Computed values

Task: estimate the DFT-PBE result for cubic Mg3ZnO4 (magnesium zinc oxide) (Pm-3m) (+0.8% biaxial strain in the (001) plane).
Answer: atomic volume 10 Å³ per atom

Q: What does PBE+U give for orthorhombic Gd2Mo4Si3C3 (Cmcm)?
A: The atomic volume is 14 Å³ per atom.

Task: estimate the MACE-MPA-0 (machine-learned potential) result for tetragonal TaTiO4 (tantalum titanium oxide) (P-42_1m).
Answer: atomic volume 11 Å³ per atom

Q: What does rigid-ion Morse (force field) give for Mg3Zn2O5 (R-3m) (at 4 GPa)?
A: The atomic volume is 9 Å³ per atom.

Task: estimate the DFT-PBE result for tetragonal Ba2ScNbO6 (barium scandium niobium oxide) (P4/mmm).
Answer: atomic volume 14 Å³ per atom

Q: What does DFT-PBEsol give for tetragonal BaPd2P2 (barium palladium phosphide) (I4/mmm) (started as I4/mmm)?
A: The atomic volume is 18 Å³ per atom.

Task: estimate the DFT-PBE result for monoclinic HfZrTi2Si4 (hafnium zirconium titanium silicide) (Pm).
Answer: atomic volume 16 Å³ per atom

Q: What does DFT-PBE give for alpha-MgLiN (F-43m)?
A: The atomic volume is 10 Å³ per atom.